Simulation summary

Compound & Symmetry & Case & Method & Remark & Result \\
\hline
ruthenium & P6₃/mmc, hexagonal & interstitial C paired with Mn substituting for Ru, 96-atom host supercell & PBEsol on rescaled r2SCAN geometries & not checked against measurements; the functionals find different magnetic states; only an order of magnitude, with no vibrational entropy & common logarithm of the equilibrium pair formation constant at 100 °C (pairs over the product of unbound solutes, each normalised per host atom, at infinite dilution) 6.1; common logarithm of the equilibrium pair formation constant at 400 °C (pairs over the product of unbound solutes, each normalised per host atom, at infinite dilution) 3.7 \\
non-crystalline In–Ga–Zn oxide with [In]:[Ga]:[Zn] = 2:1:3 & - & O atom (bonded to 2 In and 1 Zn; 3.38 Å from the defect) at an O vacancy (charge 0; the missing O was bonded to 2 In and 1 Zn; nearest metals In at 1.7 Å, In at 2.2 Å, Zn at 2.4 Å, In at 3.0 Å and In at 3.1 Å) & HSE06 on r2SCAN geometries & such values missed their lab check; a learned potential made the glass & C_Q(¹⁷O) 5.70 MHz \\